compound & symmetry & functional & remark & magnetic moment [μB/atom] \\
\hline
Pd5TlAs & No. 123 & r²SCAN & - & 0.0 \\
Ir5Ga & No. 193 & r²SCAN & - & 0.0 \\
KPb2Cl5 & No. 140 & r2SCAN+rVV10 & - & 0.0 \\
ZnSbO2Cl & No. 63 & r2SCAN+rVV10 & - & 0.0 \\
antifluorite K2PdCl6 & - & vdW-DF-cx & - & 0.0 \\
Cs5GdO4 & Pmmn & r²SCAN & the magnetic order is undecided & 0.7 \\
KNaPtH6 & No. 216 & r²SCAN & - & 0.0 \\
CaMg2Al20 & No. 63 & r²SCAN & - & 0.0 \\
Dy2GeI2 & No. 166 & optB86b-vdW & 4f moments left out & 0.0 \\
CaBeSi & No. 129 & r2SCAN+rVV10 & - & 0.0 \\
Au2HfAl & No. 225 & r2SCAN+rVV10 & - & 0.0 \\
NbGa2 & No. 141 & r²SCAN & - & 0.0 \\